DFT results

HSE gives delafossite CuSmO2 (remark: 4f levels left out) a calculated smallest direct gap of 3.91 eV and a bandgap calculated with spin–orbit coupling (SOC) of 3.75 eV.

HSE predicts that the bismuth indium tin selenide Bi3InSn2Se8 in C2/m, monoclinic has a calculated smallest direct gap of 0.75 eV and a bandgap calculated with spin–orbit coupling (SOC) of 0.09 eV.

HSE gives the bismuth tin telluride Bi2SnTe4 in R-3m, rhombohedral a calculated smallest direct gap of 0.65 eV.

r²SCAN gives the zirconium titanium oxide ZrTi2O6 in P1, triclinic a calculated smallest direct gap of 3.16 eV.

HSE gives CaSi4O9 in P-6c2, hexagonal a calculated smallest direct gap of 6.58 eV.

HSE gives Na2Mg3F8 in C2/m a calculated smallest direct gap of 9.30 eV.

HSE predicts that SrPb3S4 in Pm-3m has a calculated smallest direct gap of 0.94 eV, a bandgap calculated with spin–orbit coupling (SOC) of 0.43 eV, a crystal density of 6.49 g cm⁻³ and an energy relative to the most stable decomposition products of -4 meV/atom.

HSE gives Al2MgCa4Si3O14 in P1, triclinic a calculated smallest direct gap of 6.37 eV.